Task: estimate the r2SCAN+rVV10 result for YAgRbBr5 (#15).
Answer: Bader partial charge averaged over Rb sites 0.86 e, Bader partial charge averaged over Ag sites 0.50 e, Bader partial charge averaged over Y sites 2.10 e and Bader partial charge averaged over Br sites -0.69 e

Q: What does r2SCAN meta-GGA give for Tb2OSeF2 (#176)?
A: The Bader partial charge averaged over Tb sites is 2.18 e, the Bader partial charge averaged over O sites is -1.39 e, the Bader partial charge averaged over Se sites is -1.32 e and the Bader partial charge averaged over F sites is -0.82 e.

Q: What does r2SCAN meta-GGA give for AlGa2La8 (#71)?
A: The Bader partial charge averaged over La sites is 0.62 e, the Bader partial charge averaged over Ga sites is -1.66 e and the Bader partial charge averaged over Al sites is -1.63 e.

Task: estimate the r2SCAN meta-GGA result for BiIn2Pd9 (#123).
Answer: Bader partial charge averaged over Pd sites -0.27 e, Bader partial charge averaged over In sites 0.85 e and Bader partial charge averaged over Bi sites 0.72 e

Q: What does r2SCAN+rVV10 give for BiY3Se6 (#36)?
A: The Bader partial charge averaged over Y sites is 1.97 e, the Bader partial charge averaged over Bi sites is 1.10 e and the Bader partial charge averaged over Se sites is -1.17 e.

Q: What does r2SCAN meta-GGA give for VGe2 (#139)?
A: The Bader partial charge averaged over V sites is 0.94 e and the Bader partial charge averaged over Ge sites is -0.47 e.

Task: estimate the r2SCAN meta-GGA result for Rh2CoRb2S4 (#69).
Answer: Bader partial charge averaged over Rb sites 0.82 e, Bader partial charge averaged over Co sites 0.68 e, Bader partial charge averaged over Rh sites 0.26 e and Bader partial charge averaged over S sites -0.71 e

Task: estimate the r2SCAN+rVV10 result for C12H17NO4S (#4).
Answer: Bader partial charge averaged over C sites 0.21 e, Bader partial charge averaged over H sites 0.05 e, Bader partial charge averaged over O sites -1.26 e, Bader partial charge averaged over N sites -1.20 e and Bader partial charge averaged over S sites 2.95 e